Calculated properties

Within rev-vdW-DF2, AuZrAsO5 (C2/c) (remark: doubtful: it includes the strain energy of another functional's geometry) is found to have a heat of formation of -1.79 eV atom⁻¹.
Hf2Ta3Rh (R-3m) was studied in DFT (LDA) (remark: doubtful: it includes the strain energy of another functional's geometry), where its heat of formation equals -0.26 eV atom⁻¹.
Within DFT-r2SCAN, ordered InP0.8As0.2 (Imm2) is found to have a heat of formation of -0.37 eV atom⁻¹.
Within PET-OMat-S (machine-learned potential), CsLiZnTe2 (I-4m2) is found to have a heat of formation of -0.90 eV atom⁻¹.
GeHfO4 (P21/c) was studied in DFT-PBEsol, where its heat of formation equals -2.56 eV atom⁻¹.
Zr3Hf2AlC2 (P3m1) was studied in DFT (LDA) (remark: doubtful: it includes the strain energy of another functional's geometry), where its heat of formation equals -0.59 eV atom⁻¹.
Within PET-OMat-S (machine-learned potential), ZnAu2Sn (Fm-3m) is found to have a heat of formation of -0.05 eV atom⁻¹.
Within optPBE-vdW, Mn2FeCo3Si6 (C2/m) is found to have a heat of formation of -0.34 eV atom⁻¹.
Within DFT-r2SCAN, LaAgO3 (Ama2) is found to have a heat of formation of -1.99 eV atom⁻¹.
Within DFT-r2SCAN, RuRh4Al5 (P4/m) is found to have a heat of formation of -1.12 eV atom⁻¹.
Within TM, CaAg2Se4 (I41/a) is found to have a heat of formation of -0.48 eV atom⁻¹.
Within DFT-r2SCAN, CsLaS2 (P6_3/mmc) is found to have a heat of formation of -2.20 eV atom⁻¹.
Within HSE06+D3(BJ), P2Te5 (C2/m) is found to have a heat of formation of 0.13 eV atom⁻¹.
Within PET-OMAD-S (machine-learned potential), BiInSb2S6 (Imm2) is found to have a heat of formation of -0.12 eV atom⁻¹.
SrCdSi (P6_3/mmc) was studied in PET-MAD-S 1.6 (machine-learned potential), where its heat of formation equals -0.44 eV atom⁻¹.
TaAu3Zn2 (P4/mmm) was studied in vdW-DF-C09 (remark: doubtful: it includes the strain energy of another functional's geometry), where its heat of formation equals -0.19 eV atom⁻¹.